[r²SCAN+rVV10] VTeSe₄ (space group #12): area-normalized exfoliation energy = 19.6 meV Å⁻², energy per atom required to isolate a layer from the bulk = 80 meV per atom, monolayer DOS at EF = 0.17 per eV per atom, monolayer band overlap = 0.33 eV, monolayer work function = 5.54 eV
[r²SCAN+rVV10] BaSrNiIr (space group #160): area-normalized exfoliation energy = 37.8 meV Å⁻², energy per atom required to isolate a layer from the bulk = 145 meV per atom, monolayer DOS at EF = 0.53 per eV per atom, vacuum level difference between the two sides of the monolayer = 0.20 eV, vertical distance between the top and bottom atoms of a layer = 3.94 angstrom
[r²SCAN+U+rVV10] Ge2VI6 (space group C2/m): area-normalized exfoliation energy = 13.2 meV Å⁻², energy per atom required to isolate a layer from the bulk = 66 meV per atom, monolayer E_vac − E_VBM = 5.60 eV
[r²SCAN+rVV10] Ba₂RhP (space group #160): area-normalized exfoliation energy = 36.6 meV Å⁻², energy per atom required to isolate a layer from the bulk = 144 meV per atom, monolayer DOS at EF = 0.38 per eV per atom, monolayer work function = 2.90 eV, net magnetic moment of the monolayer = 0.53 μB per formula unit